First-principles data

Bi4Cl3P3 (C2/m), ε_biax = -2.25% in the (001) plane, all other strains zero by LDA → density of electronic states g(E) within roughly 0.2 eV on either side of the Fermi level 0.319 states/eV per atom
MoSe2Te2V (P3m1), ε_biax = +1.5% in the (0001) plane, all other strains zero by LDA → density of electronic states g(E) within roughly 0.2 eV on either side of the Fermi level 0.334 states/eV per atom, DOS spin polarization near E_F -41.44 %, maximum local spin moment 0.864 μB, E(ε) − E(0) 5.598 meV per atom, mean in-plane stress σ_∥ (positive = tensile) 2.662 GPa
NiCoAl2 (P4/mmm) by PBEsol → density of electronic states g(E) within roughly 0.2 eV on either side of the Fermi level 0.554 states/eV per atom, mean Fermi velocity ⟨v_F⟩ 3.826 10⁵ m/s
MoN4Nb2Zr (P-3m1), -2% equibiaxial strain in (11-20) by LDA (remark: doubtful: the k-mesh, or the interpolation on it, may be too coarse) → density of electronic states g(E) within roughly 0.2 eV on either side of the Fermi level 0.377 states/eV per atom
AsIn4N3 (Amm2), -1% equibiaxial strain in (010) by PBE → density of electronic states g(E) within roughly 0.2 eV on either side of the Fermi level 0.124 states/eV per atom, E(ε) − E(0) 1.852 meV per atom, mean in-plane stress σ_∥ (positive = tensile) -1.496 GPa
K2Se6WZr (P4/mmm) by r²SCAN → density of electronic states g(E) within roughly 0.2 eV on either side of the Fermi level 0.420 states/eV per atom
Co2HgCd (Fm-3m) by AM05 (remark: not the ground state) → density of electronic states g(E) within roughly 0.2 eV on either side of the Fermi level 2.170 states/eV per atom, mean Fermi velocity ⟨v_F⟩ 1.240 10⁵ m/s, maximum local spin moment 0.981 μB
N4Nb2TaZr (R-3m) by PBEsol → density of electronic states g(E) within roughly 0.2 eV on either side of the Fermi level 0.392 states/eV per atom
TaNbC2 (R-3m) by r²SCAN → density of electronic states g(E) within roughly 0.2 eV on either side of the Fermi level 0.318 states/eV per atom, mean Fermi velocity ⟨v_F⟩ 7.915 10⁵ m/s
Pt3S2Se4 (P3m1), +1% equibiaxial strain in (0001) by PBE+D3(BJ) (remark: doubtful) → density of electronic states g(E) within roughly 0.2 eV on either side of the Fermi level 0.189 states/eV per atom
Cu4Si4SrZr (P4mm) by LDA → density of electronic states g(E) within roughly 0.2 eV on either side of the Fermi level 0.294 states/eV per atom
GaMnPtRu (F-43m) by r²SCAN → density of electronic states g(E) within roughly 0.2 eV on either side of the Fermi level 0.544 states/eV per atom, mean Fermi velocity ⟨v_F⟩ 2.781 10⁵ m/s, DOS spin polarization near E_F 78.65 %, maximum local spin moment 3.673 μB
CuNiV (Imm2), in the VPtNi lattice by PBE → density of electronic states g(E) within roughly 0.2 eV on either side of the Fermi level 0.823 states/eV per atom, mean Fermi velocity ⟨v_F⟩ 2.848 10⁵ m/s
Mo2NbTa (P2/m) by WC → density of electronic states g(E) within roughly 0.2 eV on either side of the Fermi level 0.648 states/eV per atom, mean Fermi velocity ⟨v_F⟩ 6.305 10⁵ m/s
MgYLuGe2 (Cmmm) by r²SCAN → density of electronic states g(E) within roughly 0.2 eV on either side of the Fermi level 0.231 states/eV per atom
Ga2Ni3Sb2 (C2/m), uniaxial [100] strain of +3% by PBE → density of electronic states g(E) within roughly 0.2 eV on either side of the Fermi level 0.457 states/eV per atom, E(ε) − E(0) 5.040 meV per atom, uniaxial normal stress (compression negative) 3.193 GPa